According to r²SCAN+rVV10//rev-vdW-DF2, F adatoms on Al/Cu-terminated η2-CuAl(001), axes b < c < a (supercell area of 1.23 nm²) (remark: not checked against measurements; the surface itself rearranges; may be far too high, as forms that rebuild the surface were set aside) has an average formation energy per adsorbed species at 8.1 per square nanometre, relative to F2 in the gas phase of -4.56 eV.
At the RPBE//rev-vdW-DF2 level, an adlayer of EtCp on Al-terminated Ni2Al3(10-11) (supercell area of 1.93 nm²) (remark: not checked against measurements; a forced packing, past saturation) shows an E_form per adsorbate (mean, 4.7 nm⁻², reference states CH4(g), H2(g)) of 8.82 eV.
According to r²SCAN+rVV10//rev-vdW-DF2, atomic F overlayer on θ-CuAl2(101), Al/Cu-terminated (supercell area of 1.41 nm²) (remark: not checked against measurements) has an average formation energy per adsorbed species at 0.7 per square nanometre, relative to F2 in the gas phase of -4.51 eV.
According to optB88-vdW//rev-vdW-DF2, Al(CH3) on Rh(100) (supercell area of 1.16 nm²) (remark: not checked against measurements; at best metastable in rev-vdW-DF2; a forced packing, past saturation) has an average formation energy per adsorbed species at 11.2 per square nanometre, referred to solid aluminum and the gases CH4 and H2 of -1.23 eV and an average formation energy per adsorbed species at 12.0 per square nanometre, referred to solid aluminum and the gases CH4 and H2 of -0.88 eV.